Compound  Symmetry  Theory  Result
La4Ag3Au  Pmm2  r2SCAN  5d-projected electron count per Au site in the occupied bands 9.5; mean energy of the filled gold 5d states measured from the Fermi level -4.98 eV
MgCoNi  Amm2  r2SCAN  3d-projected electron count per Co site in the occupied bands 7.9; mean energy of the filled cobalt 3d states measured from the Fermi level -2.67 eV; 3d-projected electron count per Ni site in the occupied bands 8.9; mean energy of the filled nickel 3d states measured from the Fermi level -2.03 eV
Cs2TiO2S  Cmcm  r2SCAN  5p-projected electron count per Cs site in the occupied bands 5.9; occupied Cs 5p band centre relative to the VBM -7.68 eV; 3d-projected electron count per Ti site in the occupied bands 2.2; occupied Ti 3d band centre relative to the VBM -2.60 eV; 2p-projected electron count per O site in the occupied bands 5.0; occupied O 2p band centre relative to the VBM -2.25 eV
CaUPd6  P4/mmm  r2SCAN  6d-projected electron count per U site in the occupied bands 2.8; mean energy of the filled uranium 6d states measured from the Fermi level -3.41 eV; 5f-projected electron count per U site in the occupied bands 2.8; mean energy of the filled uranium 5f states measured from the Fermi level -1.18 eV; 4d-projected electron count per Pd site in the occupied bands 9.3; mean energy of the filled palladium 4d states measured from the Fermi level -2.84 eV
YSc2PdO  P4/mmm  r2SCAN  4d-projected electron count per Y site in the occupied bands 2.1; mean energy of the filled yttrium 4d states measured from the Fermi level -2.09 eV; 3d-projected electron count per Sc site in the occupied bands 1.7; mean energy of the filled scandium 3d states measured from the Fermi level -1.87 eV; 4d-projected electron count per Pd site in the occupied bands 9.2; mean energy of the filled palladium 4d states measured from the Fermi level -3.13 eV
Ba8PdAgAu2  P2/m  r2SCAN  5d-projected electron count per Au site in the occupied bands 9.8; mean energy of the filled gold 5d states measured from the Fermi level -4.89 eV
La3Mg  Imm2  r2SCAN  5d-projected electron count per La site in the occupied bands 2.5; mean energy of the filled lanthanum 5d states measured from the Fermi level -0.93 eV; 4f-projected electron count per La site in the occupied bands 0.1; mean energy of the filled lanthanum 4f states measured from the Fermi level -0.60 eV
YMg8Ni4  I4/mmm  r2SCAN  4d-projected electron count per Y site in the occupied bands 2.7; mean energy of the filled yttrium 4d states measured from the Fermi level -1.65 eV; 3d-projected electron count per Ni site in the occupied bands 9.1; mean energy of the filled nickel 3d states measured from the Fermi level -1.50 eV
TaRuS4  Amm2  r2SCAN+rVV10  4d-projected electron count per Ru site in the occupied bands 6.8; mean energy of the filled ruthenium 4d states measured from the Fermi level -3.73 eV; 5d-projected electron count per Ta site in the occupied bands 3.8; 3p-projected electron count per S site in the occupied bands 4.3; mean energy of the filled sulfur 3p states measured from the Fermi level -4.26 eV
SrFePdP  P4/nmm  r2SCAN  3d-projected electron count per Fe site in the occupied bands 6.8; mean energy of the filled iron 3d states measured from the Fermi level -2.93 eV; 4d-projected electron count per Pd site in the occupied bands 9.5; mean energy of the filled palladium 4d states measured from the Fermi level -2.28 eV; 3p-projected electron count per P site in the occupied bands 4.3; mean energy of the filled phosphorus 3p states measured from the Fermi level -3.95 eV
Mg6AgGa5  Cmmm  r2SCAN  4d-projected electron count per Ag site in the occupied bands 9.8; mean energy of the filled silver 4d states measured from the Fermi level -5.51 eV; 4s-projected electron count per Ga site in the occupied bands 1.5; mean energy of the filled gallium 4s states measured from the Fermi level -6.04 eV; 4p-projected electron count per Ga site in the occupied bands 2.9; mean energy of the filled gallium 4p states measured from the Fermi level -3.00 eV
ZrNbNiP  P21/m  r2SCAN  3p-projected electron count per P site in the occupied bands 3.7; mean energy of the filled phosphorus 3p states measured from the Fermi level -4.60 eV
Rh2AuSn  Fm-3m  r2SCAN  5p-projected electron count per Sn site in the occupied bands 2.6; mean energy of the filled tin 5p states measured from the Fermi level -4.18 eV
BiGaAlSe4  P4/nnc  r2SCAN+rVV10  4p-projected electron count per Ga site in the occupied bands 1.7; 3p-projected electron count per Al site in the occupied bands 1.7; 4p-projected electron count per Se site in the occupied bands 4.5; occupied Se 4p band centre relative to the VBM -2.11 eV
ScHf3C2Se2  P3m1  r2SCAN  3d-projected electron count per Sc site in the occupied bands 1.8; mean energy of the filled scandium 3d states measured from the Fermi level -2.78 eV; 5d-projected electron count per Hf site in the occupied bands 2.9; 2p-projected electron count per C site in the occupied bands 3.4; mean energy of the filled carbon 2p states measured from the Fermi level -3.39 eV; 4p-projected electron count per Se site in the occupied bands 4.6
ScRu2Ge  P4/mmm  r2SCAN  3d-projected electron count per Sc site in the occupied bands 1.9; mean energy of the filled scandium 3d states measured from the Fermi level -2.48 eV; 4d-projected electron count per Ru site in the occupied bands 7.5; mean energy of the filled ruthenium 4d states measured from the Fermi level -2.12 eV; 4s-projected electron count per Ge site in the occupied bands 1.3; mean energy of the filled germanium 4s states measured from the Fermi level -9.55 eV
SrRh3C  Pm-3m  r2SCAN  4d-projected electron count per Rh site in the occupied bands 8.3; mean energy of the filled rhodium 4d states measured from the Fermi level -2.25 eV; 2p-projected electron count per C site in the occupied bands 3.2; mean energy of the filled carbon 2p states measured from the Fermi level -5.17 eV
Mg6Sn2Si  Immm  r2SCAN  5s-projected electron count per Sn site in the occupied bands 1.7; occupied Sn 5s band centre relative to the VBM -7.78 eV; 5p-projected electron count per Sn site in the occupied bands 4.7; occupied Sn 5p band centre relative to the VBM -2.34 eV; 3p-projected electron count per Si site in the occupied bands 4.6; occupied Si 3p band centre relative to the VBM -2.57 eV
LaRh2SnSb  P4/nmm  r2SCAN  5d-projected electron count per La site in the occupied bands 2.1; mean energy of the filled lanthanum 5d states measured from the Fermi level -2.35 eV; 4f-projected electron count per La site in the occupied bands 0.2; mean energy of the filled lanthanum 4f states measured from the Fermi level -1.75 eV; 4d-projected electron count per Rh site in the occupied bands 8.5; mean energy of the filled rhodium 4d states measured from the Fermi level -2.52 eV
huanghoite (BaCe(CO3)2F)  -  r2SCAN+U  2p-projected electron count per C site in the occupied bands 1.3; occupied C 2p band centre relative to the VBM -8.07 eV; 2p-projected electron count per O site in the occupied bands 4.7; occupied O 2p band centre relative to the VBM -5.23 eV; 2p-projected electron count per F site in the occupied bands 5.6; occupied F 2p band centre relative to the VBM -4.66 eV
Rb2TlInF6  R-3  r2SCAN  5s-projected electron count per In site in the occupied bands 0.4; occupied In 5s band centre relative to the VBM -5.25 eV; 5p-projected electron count per In site in the occupied bands 0.6; occupied In 5p band centre relative to the VBM -3.53 eV; 2p-projected electron count per F site in the occupied bands 5.7; occupied F 2p band centre relative to the VBM -2.53 eV
U3TiGe5  P63/mcm  r2SCAN  4s-projected electron count per Ge site in the occupied bands 1.3; mean energy of the filled germanium 4s states measured from the Fermi level -8.24 eV; 4p-projected electron count per Ge site in the occupied bands 2.5; mean energy of the filled germanium 4p states measured from the Fermi level -2.28 eV
Sr3Pd4Zn2  C2/m  r2SCAN  4d-projected electron count per Pd site in the occupied bands 9.6; mean energy of the filled palladium 4d states measured from the Fermi level -2.90 eV; 3d-projected electron count per Zn site in the occupied bands 10; mean energy of the filled zinc 3d states measured from the Fermi level -7.25 eV
Ba2Pt6GaAl  R-3m  r2SCAN  5p-projected electron count per Ba site in the occupied bands 6.0; mean energy of the filled barium 5p states measured from the Fermi level -13.51 eV; 5d-projected electron count per Pt site in the occupied bands 9.2; mean energy of the filled platinum 5d states measured from the Fermi level -2.97 eV; 4s-projected electron count per Ga site in the occupied bands 1.2; mean energy of the filled gallium 4s states measured from the Fermi level -7.39 eV